Calculated properties

compound, case, functional, remark, result
amorphous silicon oxycarbide with 9% C and no H (modelled as Si42C10O64), "reaction Si-C + H2O → Si-OH + H-C of one molecule with one Si-C bond, at one 1.89 Å bond picked as typical, with the attacked Si bonded to 3 O and 1 C, and the leaving C to 4 Si at angles of 107°, 114° and 117° to the bond, at the transition state", r²SCAN+rVV10, the glass is a bond-switching model, Bader charge of the attacked Si 3.17 e; Bader charge of the leaving C -2.47 e; Bader charge of the molecule's O -1.35 e; Bader charge of the transferred H 0.36 e
non-crystalline SiO2, "reaction Si-O + CH3OH → Si-OCH3 + H-O of one molecule with one Si-O bond, at one 1.62 Å bond picked for a low product, with the attacked Si bonded to 4 O, and the leaving O to 2 Si at an angle of 143° to the bond, with the molecule beside it, before it reacts", r²SCAN+rVV10, a learned potential made the glass, Bader charge of the attacked Si 3.26 e; Bader charge of the leaving O -1.63 e; Bader charge of the molecule's O -1.18 e; Bader charge of the transferred H 0.61 e
OSG (SiCOH) with a Si-CH2-Si to Si-O-Si ratio of 1:3 (Si32C16O48H32 cell), "reaction Si-O + NH3 → Si-NH2 + H-O of one molecule with one Si-O bond, transition state for one representative 1.64 Å bond, attacked Si coordinated to 2 O and 2 C, leaving O coordinated to 2 Si at 131° to that bond", r²SCAN+rVV10, the glass is a bond-switching model, Bader charge of the attacked Si 3.00 e; Bader charge of the leaving O -1.48 e; Bader charge of the molecule's N -1.53 e; Bader charge of the transferred H 0.66 e
porous organosilicate glass (SiCOH) with a CH3:Si ratio of 2:3 (Si27C18O45H54 model), "reaction Si-CH3 + NH3 → Si-NH2 + CH4 of one molecule with one Si-CH3 bond, at the TS, single site selected for low ETS, initial d(Si–C) = 1.84 Å, attacked Si bonded to 3 O + 1 C, leaving C to 3 H + 1 Si at θ = 109°, 112°, 112° from this bond", r²SCAN+rVV10, the glass is a bond-switching model, Bader charge of the attacked Si 3.18 e; Bader charge of the leaving C -0.48 e; Bader charge of the molecule's N -1.52 e; Bader charge of the transferred H 0.47 e